ωB97X-D3(BJ) predicts that gaseous B(OH)3 (name: trihydroxyborane) has a ZPE of 1.342 eV, a harmonic frequency of the softest vibrational mode of 428 cm-1 and a max. harmonic vib. freq. of 3903 cm-1.
ωB97X-D3(BJ) predicts that gaseous SnH2(thf)⁺ (doublet, in loosely held pieces, cation of: dihydrido(tetrahydrofuran)tin) has a ZPE of 3.598 eV.
ωB97X-D3(BJ) gives gaseous Mo(allyl)(CO)2⁺ (singlet, cation of: (allyl)dicarbonylmolybdenum) a ZPE of 2.433 eV.
ωB97X-D3(BJ) predicts that gaseous ReCl2 (name: rhenium dichloride) has a ZPE of 0.055 eV.
ωB97X-D3(BJ) predicts that gaseous TiCpMe2 (name: (cyclopentadienyl)dimethyltitanium) has a ZPE of 4.155 eV.
ωB97X-D3(BJ) gives gaseous CoMe⁺ (quartet, cation of: methylcobalt) a ZPE of 0.937 eV, a harmonic frequency of the softest vibrational mode of 545 cm-1 and a max. harmonic vib. freq. of 3168 cm-1.
ωB97X-D3(BJ) gives gaseous GeF(OH)2 (name: fluorodihydroxogermanium) a ZPE of 0.789 eV, a harmonic frequency of the softest vibrational mode of 69 cm-1 and a max. harmonic vib. freq. of 3884 cm-1.
ωB97X-D3(BJ) gives gaseous IrI (name: iridium monoiodide) a ZPE of 0.014 eV and an ωe of 230 cm-1.
ωB97X-D3(BJ) gives gaseous MoI5 (name: molybdenum pentaiodide) a ZPE of 0.105 eV, a harmonic frequency of the softest vibrational mode of 17 cm-1 and a max. harmonic vib. freq. of 311 cm-1.
ωB97X-D3(BJ) gives gaseous BMe (name: methylboron) a ZPE of 0.958 eV, a harmonic frequency of the softest vibrational mode of 557 cm-1 and a max. harmonic vib. freq. of 3113 cm-1.
ωB97X-D3(BJ) predicts that gaseous BCl3⁻ (doublet, anion of: boron trichloride) has a ZPE of 0.167 eV.
ωB97X-D3(BJ) gives gaseous SnEt2Cl2⁺ (doublet, cation of: dichlorodiethyltin) a ZPE of 3.566 eV.